First-principles data

With WC, we obtain for LuAg in Pm-3m an elastic stiffness constant C44 of 51.07 GPa, a Voigt-Reuss-Hill Poisson ratio ν_VRH of 0.320, a longitudinal sound speed in the polycrystalline material of 3.643 km/s, a transverse wave speed cT in a polycrystalline solid of 1.874 km/s and a Debye temperature derived from elastic moduli of 225.1 K.

With PET-OMat-S (machine-learned potential), we obtain for intermetallic NiCuSnBi in Pmm2 a V/N of 19.5 Å^3/atom.

With DFT-r2SCAN, we obtain for ordered BaZr0.5Ti0.5O3 in P4/mmm a V/N of 13.8 Å^3/atom.

With WC, we obtain for 3R-TiLiS2 a density of states within about 0.2 eV of the Fermi energy of 0.592 states/eV per atom and a Fermi velocity averaged over the Fermi surface of 3.210 10⁵ m/s.

Calculations on a sheet of CdMnCl4 (+1% uniaxial strain in its plane, at right angles to a shortest lattice vector) with DFT-PBEsol yield a cell parameter a of 3.703 Å, a unit cell dimension b of 6.531 Å, an average distance from each atom to its closest neighbor of 2.541 Å, a thickness d from the bottommost to the topmost atom of 2.830 Å, a minimum first-shell coordination distance d_min of Cd of 2.607 Å and a longest Cd–X distance (X = first-shell neighbor) of 2.639 Å.

Calculations on AgCu3O2 in R-3m with DFT-PBEsol yield an average electron effective mass of 0.80 m_0.

With DFT-PBEsol, we obtain for cubic BiFeO3 a density of states within about 0.2 eV of the Fermi energy of 0.551 states/eV per atom, a spin polarization near EF of -63.20 % and a max. atomic spin moment ms of 2.419 μ_B. Measurements on BiFeO3 (R3c) find an ordered moment of 3.8 μB (for Fe, approximate).

With rVV10, we obtain for the copper tin oxide CuSnO2 in P4mm a cell parameter a of 3.865 Å, a ρ of 5.502 g/cm³ and an average distance from each atom to its closest neighbor of 2.046 Å.